Calculated properties

r2SCAN+rVV10//rev-vdW-DF2 predicts that AlH(CH3) adsorbed on Al-terminated RuAl(100) precovered with 11.2 CO per nm² (1.07 nm² cell) (remark: the same calculation in rev-vdW-DF2 missed its lab check on clean surfaces; the layer rearranges into a higher form than its reference, and a lower one may exist; an adsorbed state may be short-lived; it binds differently on the clean surface) has a change in adsorbate binding energy from the clean surface (positive = weakened, negative = strengthened) of 0.66 eV. DFT-PBEsol predicts that the band of the Si-O stretch of OH bonded to Hf and Si (one mode per cell) at the reacting site after the step Si-O-H* + HfCl4 → Si-O-HfCl3* + HCl (earlier: SiCl4 binds at O-H and loses Cl as HCl, then H2O replaces the grafted group's Cl with OH, releasing HCl (three times)) on OH-terminated α-cristobalite SiO2(101) with 4.9 single Si-OH groups per nm² (1.6 nm² cell) (remark: not checked against measurements; the product may have lower forms; rough, from few k-points) has a per-cell infrared absorption intensity summed over x and y in the surface plane of 84 km/mol. DFT-HSE06 predicts that Os on Ti's site in tetragonal SrTiO3 (I4/mcm) (net spin 2 μB at charge +2 and 3 μB at charge +1) (remark: the carrier changes its orbital on the way; depends on the cell's size; may include a distortion of the host itself; from an extrapolated curve; such barriers missed their lab check, and real ones can be far lower) has a classical hole capture barrier at charge +1 from the configuration coordinate diagram of 0.05 eV. DFT-r2SCAN predicts that an O atom (bonded to 1 In, 1 Ga and 2 Zn; 2.91 Å from the defect) at interstitial H (charge -1; as a hydroxyl; nearest metals Zn at 2.4 Å, Zn at 2.5 Å, In at 2.6 Å, Ga at 2.9 Å and Ga at 3.3 Å) in amorphous InGaZnO_x (In/Ga/Zn molar ratio 2/3/1) (remark: not checked against measurements; a learned potential made the glass; metals trap two of the electrons, and in HSE06 such forms are almost never as stable as charge +1; includes a lasting rearrangement of the glass; without the cell's charged background, about 0.2 eV higher per unit of positive charge; with the core hole its sign may differ) has an O 1s binding energy shift in the initial-state approximation, relative to the O mean in the pristine film of 0.17 eV and a ΔE_B(O 1s, initial state) with respect to the same site in the defect-free cell of -0.35 eV. RPBE on r2SCAN geometries predicts that interstitial Ni (Ni_i) diffusion in RhSi (Pnma) (axes b < a < c) (remark: not checked against measurements) has an energy barrier for migration parallel to [010] of 1.51 eV, a migration barrier in all three dimensions of 2.34 eV and a formation energy of the highest transition state for Ni migration, referenced to bulk Ni of 2.74 eV. RPBE//rev-vdW-DF2 gives the bond-breaking step HCHO* → HCO* + hydrogen adatom on molybdenum (110) with a preadsorbed C6H6 density of 1.7 nm⁻² (1.75 nm² cell) a forward activation barrier from the adsorbed reactant of 0.39 eV and an E_a of the reverse step, with the products adsorbed apart as the reference of 0.81 eV. RPBE on rescaled r2SCAN geometries predicts that a suspended (0001)-oriented film, 0.65 nm in thickness, of Os (P6_3/mmc) (3 atomic layers, with 7.7 Cl atoms/nm² adsorbed in an ordered layer on the top face) (remark: not checked against measurements; the adsorbed atoms are so close that they probably repel and overlap) has a [E(slab + n Cl) − E(slab) − (n/2) E(Cl2)]/n without ZPE of -1.11 eV. DD-r2SCAN predicts that Ca on Ga's site next to Ge on Ga's site in beta-Ga2O3 (C2/m) (in its lowest form at each charge) (remark: the supercell may bias an open shell's anisotropy; not checked against measurements) has a linear strain dependence of the formation energy under in-plane biaxial tension on (001), defect charge +1, Fermi level pinned at the valence band edge of -226 meV/% and a strain derivative of the defect formation energy under uniaxial tension along [100], charge state +1, Fermi level at the VBM of -53 meV/%. B3LYP-D4/C-PCM gives the aqueous cleavage of the Si-N bond of SiF3-N(SiH3)2 (a cluster model of silicon nitride) by OH⁻ (1 further explicit water, etchant at 1 mol/L, associative path) (remark: this method missed its lab check; with so few waters the barrier may be far off; ωB97M-V's Si-N barriers are far below those from measured etch rates) a Gibbs free energy at 25 °C of the upper point relative to the lower point (points taken from the ωB97M-V barrier) of 90.4 kJ/mol. r2SCAN+rVV10//rev-vdW-DF2 gives the reaction AlH2(EtCp)* → AlH(EtCp)* + H* on Al/Co-terminated CoAl(110) (remark: the same calculation in rev-vdW-DF2 missed its lab check; an adsorbate's ring lies on the surface, and has nearly left its metal; the slab's lower magnetic state isn't used) a forward activation barrier from the adsorbed reactant of 0.06 eV. r2SCAN on HSE06 geometries gives Al on C's site next to Mg on C's site in C (Fd-3m) (charge +1, spin 1, about C3v symmetry, nucleus: C with 4 C at 1.53 to 1.55 Å, 2.38 Å from the atom with the most spin, mean of 3 alike) a site spin magnetisation (Voronoi-cell integration) of 0.033 electrons. PBEsol on r2SCAN geometries predicts that the recoil ejection of HfF from the surface of rearranged form of amorphous HfO2 with F, then modified (added HF: 1.7 per nm²) (kick along the outward normal to the group HfF as a whole, which has 4 Hf-F and 1 Hf-O bonds to the surface and whose Hf lies 1.84 Å below the highest atom, 1.19 nm² cell at 0 K) (remark: not checked against measurements; a learned potential made the glass) has an unrelaxed removal energy of neutral HfF (all atoms fixed) of 19.67 eV. DFT-r2SCAN gives an O vacancy near the interface of HfO2/SiO2 on Si(001) (model 2) (2.6 Å into the amorphous SiO2 from interface 1, the upper (001) face of Si against SiO2, total charge 0, reaction: Si-Si + H2O → Si-OH + H-Si) (remark: one path at one site in one model; may include a change elsewhere in the stack; not checked against measurements) a relative energy of the initial state (zero: separated neutral site and H2O gas molecule) of -0.24 eV, an E_TS − E(site⁰) − E(H2O, gas) of 0.71 eV and a FS energy referenced to the separated reactants, neutral site and gas-phase H2O of -2.75 eV. DFT-r2SCAN predicts that interstitial Ar (Ar_i) in Ni3Si (Pm-3m) (another low site, Ar takes a site of Si and pushes that atom out, Ar next to 11 Ni and 2 Si, host Si/Ni displaced off the lattice sites, 0.51 Å from the nearest ideal Si site) (remark: not checked against measurements; the lowest interstitial has a host atom off its site, which may take a high barrier to reach; the small cell strains the interstitial, raising its energy) has an energy above the r2SCAN most stable configuration, Ar neighboured by 11 Ni and 1 Si with one Si atom shifted from its own site to an Ni site and host Ni displaced, ZPE not included of 0.08 eV. HSE06 on r2SCAN geometries gives an O atom (bonded to 4 In; 3.85 Å from the defect) at an O vacancy holding one H (charge +1; as H on metal; the missing O was bonded to 4 In; nearest metals In at 2.3 Å, In at 2.4 Å, In at 2.5 Å, In at 2.5 Å and In at 3.0 Å) in a-In2O3 (remark: such values missed their lab check; a learned potential made the glass) a ¹⁷O NMR quadrupolar coupling parameter C_Q of -1.32 MHz. DFT-r2SCAN predicts that C on P's site next to P on In's site in zinc-blende InP (F-43m) (charge +1, C3v symmetry, local vibrational mode: the 8th highest of 8 found about its light atoms, 2-fold degenerate, in a phonon gap) (remark: further local modes may be missing) has a fractional contribution of the defect's phosphorus atom to the kinetic energy of the mode of 0.22, a highest proportion of the mode's vibrational kinetic energy localised on any one of the 3 P neighbours 2.33 Å from the P of the defect of 0.20, a fraction of the mode's kinetic energy on one P atom 2.33 Å from the defect P (2nd largest among 3 such atoms) of 0.17, a KE_atom/KE_mode for P at 2.33 Å from the defect P (rank 3 of 3 such atoms, largest share first) of 0.14 and a fractional contribution of the defect's carbon atom to the kinetic energy of the mode of 0.02. TASK predicts that an As vacancy close to the interface between Al2O3 and the As-terminated GaAs(001) surface (0.7 Å into the GaAs from interface 1, the upper As-terminated (001) face of GaAs against Al2O3, at a site bonded to 2 Al + 2 Ga) (remark: one site in one model; includes a wider rearrangement of the stack; the defect moves or rebonds away from this site; the same calculation in HSE06 missed its lab check) has a (0/-1) charge transition level above the VBM of GaAs of 0.10 eV. r2SCAN+rVV10 predicts that one triplet O2 molecule in Zr2Al2O7 (amorphous) (remark: not checked against measurements; a learned potential made the glass; the search can miss sites where the gas takes an electron or reacts; for the intact gas, which may also react with the glass; may be too low, as a cell with no path isn't counted; in some cells the gas is partly an ion, which semilocal DFT favours, or some of the gas's spin passes to the glass, or a lower path may be missing) has a median activation energy of permeability for 3 model cells (peak of the lowest-barrier path across the glass, gas-phase reference) of 4.35 eV, a ZPE-corrected permeation barrier (highest point on the lowest-barrier path through the glass, relative to the free gas, median of 3 cells) of 4.40 eV, an overall diffusion barrier along the optimal minimum-energy path (MEP) through the glass, referenced to the lowest-energy site (3-cell median) of 3.45 eV and an activation energy for diffusion with ZPE correction (peak of the most favourable route through the glass, measured from the lowest-energy site, median across 3 cells) of 3.46 eV. ωB97M-V/SMD//B3LYP-D4 with no outer waters predicts that aqueous [Au(C2H8N2)(OH)] (linear, singlet, ligand bound by 1 amine N; ligand, in any protonation state: ethylenediamine) has an IAO charge on Au of 0.44 e, an intrinsic atomic orbital charge on the ethylenediamine ligand of 0.26 e, an intrinsic atomic orbital (IAO) charge of the hydroxo ligand of -0.70 e and a most positive IAO partial charge among the hydrogen atoms of 0.378 e. DFT-r2SCAN gives an O atom (bonded to 2 In and 1 Ga; 3.61 Å from the defect) at an O vacancy holding one H (charge +1; as H on metal; the missing O was bonded to 3 In; nearest metals In at 1.9 Å, In at 2.1 Å, In at 2.3 Å, In at 3.1 Å and Ga at 3.3 Å) in amorphous InGaZnO_x (In/Ga/Zn molar ratio 2/1/1) (remark: such values missed their lab check; a learned potential made the glass) a ¹⁷O NMR quadrupolar coupling parameter C_Q of 5.56 MHz and an electric field gradient asymmetry parameter of 0.35. harmonic transition-state theory on r2SCAN+rVV10//rev-vdW-DF2 gives the step HCOOH* → CHOH* + O* on DMBD-precovered Ru(0001) (1.3 DMBD/nm²) (1.59 nm² cell, dmbd: 2,3-dimethylbutadiene) (remark: the same calculation in rev-vdW-DF2 missed its lab check on clean surfaces' barriers) a log10(k_f/s⁻¹) at 200 °C of 5.8, a log10(k_f/s⁻¹) at 300 °C of 6.9 and a log10(k_f/s⁻¹) at 400 °C of 7.7. RPBE ΔSCF on r2SCAN+rVV10 geometries gives a Cl atom (bonded to Ta, and to Ir of the surface; one of 4 alike) of intact adsorbed TaCl5 on clean (111) surface of iridium (coverage 0.98 per nm²) (remark: not checked against measurements) a ΔE_B(Cl 2p3/2) + Φ(adsorbate-free surface), relative to the average over 5 Cl bonded to Ta in gaseous TaCl5 of -2.19 eV. PBEsol on HSE06 geometries gives the Ti–Y complex (Ti_Hf–Y_Zr) in HfZrO4 (Pc) (polar orthorhombic phase, Hf and Zr in alternate (001) planes, charge 0, spin 1/2, about C1 symmetry, nucleus: Zr with 7 O at 1.98 to 2.29 Å, 3.15 Å from the atom with the most spin) (remark: not checked against measurements; a lower, rearranged state exists) a quadrupolar coupling constant of ⁹¹Zr of -37.6 MHz. r2SCAN+rVV10 gives a shorted Ru(0001)/t-HfO2(100) (P42/nmc)/Ru(0001) capacitor (8 cation planes thick, clamped to the polar phase's lattice, pseudocubic indices, fourfold axis in the plane along the polar phase's long axis, hcp Ru strained to fit the film, abrupt single-domain model, planes counted from an interface, mean of both sides) (remark: not checked against measurements; the electrode is strained by up to 6.4%; the film's middle turned polar) a layer-resolved density of states at E_F for cation layer 1 of 0.102 per eV per cation, a layer-resolved density of states at E_F for cation layer 2 of 0.00545 per eV per cation, a layer-resolved density of states at E_F for cation layer 3 of 0.00038 per eV per cation and a layer-resolved density of states at E_F for cation layer 4 of 3.1e-05 per eV per cation.